compound & symmetry & theory & remark & heat of formation [eV/atom] \\
\hline
Na2Ba6TaBiO12 & R-3 & DFT (LDA) & - & -2.74 \\
TaSiC$_2$ & R3m & DFT-PBEsol & - & 0.09 \\
MoZrCSi & R3m & SevenNet-l3i5 (machine-learned potential) & - & -0.53 \\
Ga$_2$SrLi$_2$ & I4/mmm & DFT-PBEsol & - & -0.30 \\
PbBa$_2$As$_2$ & Cmc2$_1$ & DFT-r2SCAN & doubtful: it includes the strain energy of another functional's geometry & -1.06 \\
Cd$_4$Zn$_3$SeTe$_6$ & Cm & PBE+D3 & - & -0.36 \\
Ru5Ni3 & Pmm2 & AM05 & doubtful: it includes the strain energy of another functional's geometry & 0.13 \\
GaIn$_2$N$_3$ & Cm & MACE-MPA-0 (machine-learned potential) & - & -0.12 \\